[r2SCAN+D3(BJ)] Au₂BaBAs (I4mm): formation enthalpy = -0.29 eV per atom
[rVV10] BiSbSeTe₂ (R3̄m): lowest zone-center optical phonon frequency (negative if imaginary) = 17.36 cm-1
[GGA-PBEsol] WTaSi2 (P-6m2): D(E) averaged from about 0.2 eV below to about 0.2 eV above EF = 0.469 states/eV per atom, Fermi-surface average of vF = 4.764 10⁵ m/s, G_Hill = 56.08 GPa, Young's modulus (Voigt–Reuss–Hill average) = 154.3 GPa, elastic stiffness c11 = 210.7 GPa, elastic stiffness c12 = 182.5 GPa
[HSE] Ga₃Co₂Ni (P4/mmm) (remark: without LO-TO splitting): highest phonon wavenumber at q = 0 (without LO–TO splitting) = 255 cm-1
[LDA] BiKSTe (R3m): average volume per atom = 30.1 A^3/atom
[MS-PBEl] TiSi₅C₆ (P3m1): formation enthalpy = -0.20 eV per atom
[HSE] ordered Nb₂CSi₀.₅Sn₀.₅ (P6̄m2): calculated band gap Eg = 0.00 eV
[PET-OMat-S+D3(BJ) (machine-learned potential)] ZnCaLi₂Rb₂Se₄ (C222), applied [010]–[001] shear of +1.12%: total energy per atom referenced to zero strain = 0.090 meV/atom, shear stress = 0.093 GPa